Compound & Symmetry & Case & Theory & Remark & Electron band mass [m_0] \\
\hline
trigonal Zn$_2$MgS$_2$Se & P3m1 & - & PBE & - & 0.17 \\
In2PBr & Pmn21 & sheet, 2 layers & PBE+rVV10L & - & 0.28 \\
Sn2BiSb3Te8 & Cm & - & GLLB-SC & - & 0.12 \\
monoclinic Cd$_3$Pb$_3$SeS$_2$Te$_3$ & Cm & - & PBE & doubtful: the gap is so narrow that the bands may be inverted & 0.18 \\